r2SCAN+rVV10 shifted to the HSE06 gap predicts that BrI7Nb3 in Cm has a direct absorption edge (α = 10 μm⁻¹) of 1.12 eV.